DFT results

When ScIn3O6 [Pc] is calculated with GGA-PBEsol (remark: doubtful), the hole effective mass m_h* harmonically averaged over directions is 1.721 m0.